Calculated properties

## monoclinic HfO2 (P21/c), interstitial F, net spin 2 μB at charge +1 and 1 μB at charge 0, in a metastable form at charge +1
HSE06 results
remark: the same atoms are lower as another defect; the host also self-traps holes; such energies were too low in their lab check
vertical photoionization energy (hole release from charge +1): 1.56 eV